First-principles data

RPBE//rev-vdW-DF2 run on surface reaction CO2(a) → CO(a) + O(a) on Rh(211) at a pre-existing CO coverage of 9.4 nm⁻², supercell area of 1.07 nm² (remark: it binds differently on the clean surface) finished: coverage-induced shift of the transition-state energy from its clean-surface value, both relative to the gas phase = 1.58 eV
LDA run on rocksalt MgO with 1 B_Mg and 1 Li_Mg per 16 f.u., zero-stress geometry with Cm symmetry, lowest-energy atomic arrangement found, axes chosen so that apc ≤ bpc ≤ cpc (remark: not checked against measurements) finished: a-axis lattice constant = 4.151 Å, b-axis lattice constant = 4.151 Å, cell length c = 4.176 Å, unit-cell volume per formula unit (V/Z) = 17.98 Å³, maximum lattice angle deviation from 90° = 0.6 deg
DD-RSH-CAM run on BN (F-43m), K-on-B substitution finished: nearest-neighbor K-N distance (charge state -1) = 1.90 Å, displacement of K from the lattice site in charge state -1 = 0.25 Å, nearest-neighbor K-N distance (charge state -2) = 2.01 Å, displacement of K from the lattice site in charge state -2 = 0.02 Å
ωB97M-V//r2SCAN+rVV10 run on HNMe2 adsorbed on fluorinated MgO(111), with 13.1 bridging F per nm², intact molecule, surface coverage 1.09 nm^-2 (remark: not checked against measurements) finished: ΔE_ads (negative means binding) = -0.34 eV
r2SCAN+rVV10 run on bare m-ZrO2(001) surface, surface O atom (bonded to H and 2 Zr; donating an H bond to O; 0.1 Å above the adsorbate-free surface's top heavy atom) beside reacted EtOH (split into C2H5O (on Zr) and H (on O)), coverage 0.93 × 10¹⁴ cm⁻² (remark: the surface is metastable, as it has a lower form; other products may be lower) finished: d(O–H) = 0.97 Å, minimum O–Zr bond length = 2.09 Å, maximum bond distance r_max(O–Zr) = 2.22 Å, r(H···O) as hydrogen-bond donor = 1.98 Å
optB88-vdW//rev-vdW-DF2 run on reaction MoF6* + SiH3* → MoF5* + SiH3F* on Mo/Si-terminated tetragonal MoSi2(110) (remark: this method puts whole depositions too far uphill) finished: reaction energy E_rxn, non-interacting separate adsorbates = -1.96 eV
PBE0-D3(BJ) on r2SCAN+rVV10 geometries run on SiBCN glass (H atomic fraction 8%, model stoichiometry Si28B24N54C8H10), reaction B-C + CH3OH → B-OCH3 + H-C of one molecule with one B-C bond, at the bond with the lowest TS energy found (remark: barely checked against measurements; the glass is a bond-switching model; this glass's gap and easiest reactions may be those of defects; probably about 0.2 eV too low, to judge by coupled cluster on molecules; the molecule may have easier ways to react) finished: reaction barrier measured from the molecule's most stable state beside the bond = 1.50 eV
PBEsol ΔSCF on r2SCAN+rVV10 geometries run on a-Ta2O5 (4.7 OH/nm²), C atom (in C12H29N3Ta; bonded to 3 H and C; one of 7 alike) of the adsorbed product of the step O-H* + Ta(NtBu)(NEt2)3 → O-Ta(NtBu)(NEt2)2* + HNEt2, coverage 0.79 × 10¹⁴ cm⁻² (remark: its lab check passed, but had no case like this; one small patch, and a learned potential made the glass; the surface is metastable, as it has a lower form; the product may have lower forms) finished: binding energy Eb of the carbon 1s level with respect to the vacuum level of the surface without adsorbates (calibrated to one measured line) = 288.76 eV
PBEsol on r2SCAN+rVV10 geometries run on short-circuited TiN(111)/Hf0.5Zr0.5O2(001)/TiN(111) capacitor with a polar Pca2_1 film and Ti-terminated electrodes, monodomain ordered-alloy film 8 cation layers thick, rock-salt TiN strained into registry with it, atomically sharp interfaces, cubic fluorite taken as zero polarization, N added to the top interface at 1/2 per outermost cation, P_down state (away from the top electrode) (remark: the same calculation in HSE06 missed its lab check; the film became distorted at an interface) finished: n-type SBH (polarization into the interface) = 0.29 eV
DD-PBE0 on HSE06 geometries run on AlN, S-on-N substitution adjacent to a B-on-Al substitution, charge 0, spin 1/2, about Cs symmetry, nucleus: Al with 4 N at 1.87 to 1.93 Å, 3.09 Å from the atom with the most spin, mean of 2 alike (remark: this charge is never the stable one; the sign means little, as η is near 1) finished: e²qQ/h of ²⁷Al = 1.62 MHz
r2SCAN+rVV10 run on zinc blende Zn0.67Mg0.33O with In on 8.33% of the cation sites and compensating vacancies on 4.17% of the cation sites, stress-free, one quasi-random Zn26Mg16In4O48 cell (remark: not checked against measurements) finished: energy above the wurtzite phase = 50.9 meV per formula unit
G0W0@ωB97X-D3(BJ)//ωB97X-D3(BJ) run on gaseous TiCl(NMe2), name: chloro(dimethylamido)titanium (remark: not checked against measurements) finished: binding energy of the occupied level numbered 13 from the HOMO, degenerate sets counted once = 23.3 eV, binding energy of the occupied level numbered 14 from the HOMO, degenerate sets counted once = 23.5 eV, binding energy of the occupied level numbered 15 from the HOMO, degenerate sets counted once = 27.6 eV